First-principles data

1. Ge vacancy near the GeO2/Ge(001) interface, on the Ge side, 3.5 Å from interface 1, site with 4 Ge nearest neighbors, Fermi level at the Ge valence band maximum, Ge reservoir: r2SCAN (remark: one site in one model; not converged with the cell's size; not checked against measurements) E^f (q = +1) 3.55 eV, E^f (q = -2) 2.87 eV